TaMoRh2 in P4/mmm, tetragonal (1:1 superlattice) was studied in r2SCAN, where its density equals 13.27 g/cm³, its mean distance to the nearest neighbour equals 2.750 Å, its lattice constant a equals 2.789 Å, its lattice constant c equals 7.765 Å, its mean distance from Ta to its 12 nearest neighbours equals 2.795 Å and its mean distance from Mo to its 12 nearest neighbours equals 2.754 Å.

Ba2Sr2SeSTe2 in Pm, monoclinic (2:2 superlattice) was studied in HSE06, where its density equals 4.663 g/cm³, its mean distance to the nearest neighbour equals 3.198 Å, its lattice constant a equals 9.406 Å, its lattice constant b equals 4.648 Å, its lattice constant c equals 13.29 Å and its β of the conventional cell equals 90.01 °.

Within r2SCAN, Pt2Al3 in P-3m1 is found to have a density of 9.815 g/cm³, a mean distance to the nearest neighbour of 2.514 Å, a lattice constant a of 4.209 Å, a lattice constant c of 5.195 Å and a mean distance from Pt to its 11 nearest neighbours of 2.702 Å. When it is measured, a = 4.209 Å (hexagonal). When Pt2Al3 (phase not stated) is measured, the density is 9.862 g/cm³ (phase stable below 1794 K, X-ray).

Within HSE06, SrCaF4 in P4/nmm (2 + 2 superlattice) is found to have a density of 3.765 g/cm³, a mean distance to the nearest neighbour of 2.431 Å, a lattice constant a of 3.982 Å, a lattice constant c of 11.33 Å, a mean distance from Ca to its 8 nearest neighbours of 2.405 Å and a mean distance from Sr to its 8 nearest neighbours of 2.483 Å.